Computed values

| formula | system | method | remark | ¹⁷O quadrupolar coupling constant C_Q [MHz] |
|---|---|---|---|---|
| amorphous-phase InGaZnO₄ | O atom (bonded to 2 In, 1 Ga and 1 Zn; 3.09 Å from the defect) at an O vacancy holding one H (charge -1; as H on metal; the missing O was bonded to 1 In, 1 Ga and 1 Zn; nearest metals In at 1.8 Å, Zn at 1.9 Å, Ga at 2.1 Å, In at 2.7 Å and In at 3.5 Å) | LAK on r2SCAN geometries | such values missed their lab check; a learned potential made the glass; it may ionize in a larger cell; metals trap two of the electrons, and in HSE06 such forms are almost never as stable as charge +1 | -3.22 |